DFT results

formula  space group  system  method  remark  result
zinc-blende Si0.5Ge0.5  No. 216  Zn_Si defect, an ordered alloy, charge -1, spin 1/2, about Cs symmetry, nucleus: Ge with 3 Si at 2.38 to 2.41 Å and 1 Zn at 2.39 Å, 3.93 Å from the atom with the most spin, mean of 2 alike  PBEsol on HSE06 geometries  probably depends on the cell's size  atomic spin population (Voronoi partitioning) 0.023 electrons
the reaction CH3Cl* → CH3* + Cl* on Al-terminated Ni2Al3(10-11)  -  -  r2SCAN+rVV10//rev-vdW-DF2  not checked against measurements  ΔE_rxn (species adsorbed separately) -2.82 eV
Si  Fd-3m  interstitial As at the perfect screw dislocation, Burgers vector 1/2⟨110⟩, line along ⟨110⟩, core structure: glide set, reconstructed with a double period, one defect per 15.4 Å of line  r2SCAN  this method missed its lab check  defect–dislocation interaction energy at EF = Eg/2 above the VBM, attraction counted as positive, charge -1 at the core and 0 in bulk 3.45 eV; Eb to the dislocation (q = -1, Eb > 0 attractive) 3.58 eV
amorphous indium gallium oxide with an atomic In:Ga ratio of 1:2  -  Ga atom (bonded to 4 O; 2.86 Å from the defect) at an O vacancy (charge +2; the missing O was bonded to 2 In and 1 Ga; nearest metals Ga at 2.1 Å, In at 2.2 Å, In at 2.4 Å, Ga at 2.9 Å and Ga at 3.4 Å)  HSE06 on r2SCAN geometries  such values missed their lab check; a learned potential made the glass  ⁷¹Ga NMR quadrupolar coupling parameter C_Q -14.9 MHz